We ran GGA-PBE on the neutral Cu interstitial in trigonal GeSi5C6 in P3m1, no. 156 (48-atom cell) and found that its largest shift of a host atom is 0.117 Å.

We ran GGA-PBE on a neutral Al self-interstitial in hexagonal Ti4InAlN2 in P-6m2, no. 187 (32-atom cell) and found that its largest shift of a host atom is 1.686 Å.

When a neutral missing O atom (3-fold site) in monoclinic Mn2V2O7 in C2/m, no. 12 (33-atom cell) is calculated with GGA-PBEsol, the largest shift of a host atom is 0.372 Å.

We ran GGA-PBEsol on the neutral H interstitial in rhombohedral In3AlO6 in R3, no. 146 (40-atom cell) and found that its largest shift of a host atom is 0.248 Å.

We ran GGA-PBEsol on a neutral O vacancy (site 2 of 5) in Ba3Sr2Ta2Nb2O15 in P3m1 (24-atom cell) and found that its largest shift of a host atom is 0.168 Å.

We ran r²SCAN on a neutral Pt self-interstitial in tetragonal BaPtSi3 in I4mm, no. 107 (25-atom cell) and found that its largest shift of a host atom is 0.826 Å.

We ran r²SCAN on a neutral O self-interstitial in tetragonal Th2SiGeO8 in I-4m2, no. 119 (48-atom cell) and found that its largest shift of a host atom is 0.971 Å.

We ran GGA-PBE on the neutral H interstitial in tetragonal CoNiAl2 in P4/mmm, no. 123 (32-atom cell) and found that its largest shift of a host atom is 0.108 Å.

We ran GGA-PBEsol on the neutral H interstitial in monoclinic Si3CO8 in C2, no. 5 (24-atom cell) and found that its largest shift of a host atom is 0.955 Å.

We ran GGA-PBEsol on a neutral Gd interstitial in GdSb in Fm-3m (32-atom cell) and found that its largest shift of a host atom is 0.309 Å.

When a neutral P self-interstitial in orthorhombic Ga2AlP2Sb in Imm2, no. 44 (under -2.25% of biaxial strain in the (001) plane ({001} on the underlying tetragonal axes), 30-atom cell) is calculated with GGA-PBEsol, the largest shift of a host atom is 1.024 Å.

When the neutral Li interstitial in orthorhombic GeSi3O8 in Cmmm, no. 65 (24-atom cell) is calculated with GGA-PBEsol, the largest shift of a host atom is 0.186 Å.